First-principles data

Calculations on Co3ZnAl2 (P4/mmm) with r2SCAN meta-GGA yield a nearest neighbours (Co–Al) of 2.43 Å and a nearest neighbours (Co–Zn) of 2.47 Å.
Calculations on RbSrTiCl6 (Cc) with HSE06 hybrid DFT yield a sizes of the largest moments within atomic spheres (Ti) of 0.82 μB.
Calculations on Li4AuTl3 (P4/mmm) with r2SCAN meta-GGA yield a width of hyperbolic range of 0.00 eV and a mean interband ε2 from 800 to 2500 nm of 37.
With r2SCAN meta-GGA, we obtain for PbCdOCl2 (P21/c) an elastic constant (C11) of 57.2 GPa, an elastic constant (C12) of 21.5 GPa, an elastic constant (C13) of 22.2 GPa, an elastic constant (C22) of 41.0 GPa, an elastic constant (C23) of 14.2 GPa and an elastic constant (C33) of 69.1 GPa.
With r2SCAN meta-GGA, we obtain for Y2Pt9Zn (P4/mmm) a states at the Fermi level per eV per atom of its element (Y 4d) of 0.25, a states at the Fermi level per eV per atom of its element (Pt 5d) of 0.79 and a states at the Fermi level per eV per atom of its element (Zn 3d) of 0.010.
Calculations on C15H10BrClO2S (P-1) with r2SCAN+rVV10 yield an electron mass (at 7° from b) of 2.0 m_e, an electron mass (at 18° from the normal to the ab plane) of 8.4 m_e and an electron mass (at 22° from the normal to the bc plane) of 16 m_e.
With r2SCAN meta-GGA, we obtain for Na2Pt3In (R-3m) a mean Bader basin volume (Na) of 8.8 Å³, a mean Bader basin volume (Pt) of 25.5 Å³ and a mean Bader basin volume (In) of 19.5 Å³.
With r2SCAN meta-GGA, we obtain for Pd4AuSe8 (F-43m) a mean Bader charge (Pd) of 0.32 e, a mean Bader charge (Au) of 0.05 e and a mean Bader charge (Se) of -0.17 e.